Simulation summary

Crystal; System; Theory; Remark; Result
Sn_In with added F near the a-HfO₂/a-In₂O₃ interface; d_int = 6.6 Å (in a-In₂O₃, from interface #1); TASK; "one site in one model; a metastable level in HSE06; the glass itself may hold the carrier; the passivant doesn't stay bonded at the defect; includes a wider rearrangement of the stack; the same calculation in HSE06 missed its lab check"; trap energy ET − EV for the +1/0 transition, with respect to the a-In₂O₃ valence band 0.67 eV
homogeneous gas-phase protolytic reaction between In(CH₃)₃ and H₂O₂ producing In(CH₃)₂(OOH) and CH₄; -; PW6B95-D3(BJ)//ωB97X-D3(BJ); the same calculation in ωB97M-V missed its lab check on activation energies; activation enthalpy at 298 K relative to the separated reactants on the singlet surface 29.0 kJ/mol
bare anatase TiO2(101); "surface Ti atom (bonded to 5 O, and to Cl of the adsorbate; 0.7 Å below the adsorbate-free surface's top heavy atom) beside intact adsorbed AlMe2Cl, coverage 0.86 per nm²"; r²SCAN ΔSCF on r²SCAN+rVV10 geometries; "its lab check passed, but had no case like this; less sure for a transition metal in a compound"; initial-state component of the Ti 2p3/2 binding energy shift with respect to the substrate line -0.14 eV
reaction NiCl2* + Si* → NiCl* + SiCl* on Ni/Si-terminated NiSi(010) (axes b < a < c); -; harmonic transition-state theory on RPBE//rev-vdW-DF2; the barrier may be too low, as DFT didn't follow the whole path; "base-10 logarithm of the per-site forward rate constant in s⁻¹ at 200 °C and unit coverages 9.1; base-10 logarithm of the per-site forward rate constant in s⁻¹ at 300 °C and unit coverages 9.8; base-10 logarithm of the per-site forward rate constant in s⁻¹ at 400 °C and unit coverages 10.2; log₁₀(k_−1/s⁻¹), reverse step, per site with θ = 1 for each reacting adsorbate, T = 300 °C 3.7"
a-GaZnO (Ga:Zn = 1:1); "Ga atom (bonded to 4 O; 3.98 Å from the defect) at interstitial H (charge +1; as a hydroxyl; nearest metals Zn at 2.4 Å, Ga at 2.4 Å, Zn at 2.4 Å, Ga at 2.6 Å and Zn at 3.0 Å)"; r²SCAN; "not checked against measurements; a learned potential made the glass; without the cell's charged background, about 0.2 eV higher per unit of positive charge; with the core hole its sign may differ"; "initial-state Ga 1s binding energy relative to the average for gallium in the defect-free film 0.06 eV; initial-state gallium 1s core-electron binding energy minus that of the same atom without the defect 0.27 eV"
GaN(0001) carrying 3 Cl per 4 outermost Ga; one impact of a neutral 15 eV Ar atom, 0° incidence, aim 0.1 Å from the highest Ga atom, line of flight 1.78 Å from Cl at +1.8 Å and 1.85 Å from Cl at +1.8 Å relative to the top, T_slab = 0 K, at the peak of the force on the projectile; r²SCAN+rVV10 on r²SCAN geometries; "not checked against measurements; one trajectory, not a mean"; potential energy U, with U = 0 for the slab at rest and the projectile infinitely far away 5.54 eV
reaction Ti(CH3)(NH2)Cp2* → Ti(CH3)Cp2* + NH2* on N/Ti-terminated TiN(100); -; harmonic transition-state theory on RPBE//rev-vdW-DF2; the barrier may be too low, as DFT didn't follow the whole path; "log10 of the forward rate constant in s⁻¹ at 200 °C 4.5; log10 of the forward rate constant in s⁻¹ at 300 °C 6.1; log10 of the forward rate constant in s⁻¹ at 400 °C 7.3; log₁₀(k_−1/s⁻¹), reverse step, per site with θ = 1 for each reacting adsorbate, T = 300 °C 13.1"
a-GaZnO (Ga:Zn = 5:1); "O atom (bonded to 2 Ga and 2 Zn; to 3 Ga without the defect; 2.52 Å from the defect) at an O vacancy (charge +2; the missing O was bonded to 2 Ga and 1 Zn; nearest metals Zn at 2.2 Å, Ga at 2.4 Å, Ga at 2.9 Å, Zn at 3.3 Å and Ga at 3.3 Å)"; r²SCAN; "such values missed their lab check; a learned potential made the glass; includes a lasting rearrangement of the glass"; "C_Q (e²qQ/h) of ¹⁷O 4.31 MHz; electric-field-gradient (EFG) asymmetry η 0.27"
zinc(II) oxide; sulfur-vacancy pair (SO–VZn), charge 0, Cs symmetry, local vibrational mode: the 3rd highest of 4 found about its light atoms, in a phonon gap; RPBE at r²SCAN's lattice; its lab check passed, but had no case like this; vibrational frequency in the harmonic approximation 355 1/cm
a-InGaO (In:Ga = 1:1); "Ga atom (bonded to 5 O; 3.75 Å from the defect) at an O vacancy with one H 4.3 Å away (charge -1; as H on metal; the missing O was bonded to 1 In and 2 Ga; the metals nearest to the vacant site are Ga at 1.6 Å, Ga at 1.7 Å, In at 1.8 Å, Ga at 2.7 Å and Ga at 4.2 Å)"; r²SCAN; "not checked against measurements; a learned potential made the glass; metals trap two of the electrons, and in HSE06 such forms are almost never as stable as charge +1; without the cell's charged background, about 0.2 eV higher per unit of positive charge; with the core hole its sign may differ"; "initial-state Ga 1s binding energy relative to the average for gallium in the defect-free film -0.03 eV; initial-state gallium 1s core-electron binding energy minus that of the same atom without the defect 0.06 eV"
a-GaZnO (Ga:Zn = 1:5); "O atom (bonded to 1 Ga and 2 Zn; 3.69 Å from the defect) at an O vacancy (charge 0; the missing O was bonded to 1 Ga and 3 Zn; nearest metals Ga at 1.6 Å, Zn at 1.7 Å, Zn at 2.6 Å, Zn at 2.8 Å and Ga at 3.2 Å)"; LAK on r²SCAN geometries; "such values missed their lab check; a learned potential made the glass"; C_Q (e²qQ/h) of ¹⁷O 3.62 MHz
vacant oxygen site near the boundary between (11-20)-oriented ZnO and its amorphous Al₂O₃ overlayer; at a depth of 0.8 Å in amorphous Al₂O₃ from interface 2, with 2 Al and 1 Zn nearest neighbors; HISS; "one site in one model; a metastable level in HSE06; not converged with the cell's size; the same calculation in HSE06 missed its lab check"; trap energy ET − EV for the +1/0 transition, with respect to the ZnO valence band 2.94 eV